Simulation summary

Q: What does r2SCAN+rVV10, from the elastic constants give for orthorhombic magnesium beryllium sulfide MgBe₂S₃ (space group #36)?
A: The longitudinal elastic wave velocity of the polycrystalline aggregate is 7.83 km s⁻¹, the polycrystalline shear wave velocity vs is 4.31 km s⁻¹ and the ΘD (elastic) is 559 K.

Task: estimate the r2SCAN, from the elastic constants result for tetragonal AlC₂P (space group #115).
Answer: longitudinal elastic wave velocity of the polycrystalline aggregate 11.59 km s⁻¹, polycrystalline shear wave velocity vs 7.24 km s⁻¹ and ΘD (elastic) 1073 K

Task: estimate the r2SCAN+U, from the elastic constants result for rhombohedral MnGeB₂O₆ (space group #148).
Answer: longitudinal elastic wave velocity of the polycrystalline aggregate 7.99 km s⁻¹, polycrystalline shear wave velocity vs 4.40 km s⁻¹ and ΘD (elastic) 678 K

Q: What does r2SCAN+rVV10, from the elastic constants give for monoclinic cesium thallium tin sulfide CsTl₃Sn₄S₆ (space group #4)?
A: The longitudinal elastic wave velocity of the polycrystalline aggregate is 2.18 km s⁻¹, the polycrystalline shear wave velocity vs is 1.07 km s⁻¹ and the ΘD (elastic) is 108 K.